Calculated properties

adsorbate-free C54-TiSi2(001) with respect to amorphous SiO2 with 4.1 surface OH groups/nm², initial uptake of HfCl4 after the inhibitor acetylacetone (enol) (100 Pa; a full layer wherever it stays), under 10 Pa of precursor / transition-state theory on optB88-vdW//r²SCAN+rVV10 (no better than guessing on published processes) (remark: r2SCAN+rVV10 missed its lab check on sticking probabilities; first steps on ideal surfaces, not a film's selectivity; one patch of a glass that a learned potential made; the limits are for a further step that takes 1 s or no time; the slab has a lower form; this approach missed its lab check on selectivity; uptake on TiSi2(001) may be too high) / lower limit of log10 of the uptake rate on TiSi2(001) over that on SiO2 at 150 °C: -21.5 / lower limit of log10 of the uptake rate on TiSi2(001) over that on SiO2 at 250 °C: -20.8 / lower limit of log10 of the uptake rate on TiSi2(001) over that on SiO2 at 350 °C: -20.2 / log10 of the TiSi2(001)/SiO2 uptake rate ratio, upper limit, at 150 °C: -12.8 / log10 of the TiSi2(001)/SiO2 uptake rate ratio, upper limit, at 250 °C: -11.3 / log10 of the TiSi2(001)/SiO2 uptake rate ratio, upper limit, at 350 °C: -10.1